* Al2CuNi (space group P4/mmm): SevenNet-0 (machine-learned potential) (remark: doubtful: it relaxed to a cell whose proportions differ from the given one's by over 8%) bulk modulus B 151 GPa
* SnHfS2Se2 (space group P2/m): DFT-LDA (remark: without LO-TO splitting) highest optical phonon frequency at Γ 309 cm⁻¹